Simulation summary

crystal	symmetry	system	method	remark	result
Ni2Cu2InSn	I4mm, No. 107	-	hybrid DFT (HSE06)	-	lowest Γ-point phonon frequency excluding acoustic modes (imaginary reported as negative) 81.00 cm-1
Cs2MgPbS4	I-42m, No. 121	-	hybrid DFT (HSE06)	-	theoretical direct band gap 2.576 eV
Ta4GaInC2	P-6m2, No. 187	fixed Ta4GaAlC2 cell	WC	-	D(E) averaged from about 0.2 eV below to about 0.2 eV above E_F 0.385 states/eV per atom
NaYSeTe	I212121, No. 24	-	DFT (r2SCAN)	doubtful: it relaxed to a cell whose proportions differ from the given one's by over 8%	electron effective mass m* 2.21 m₀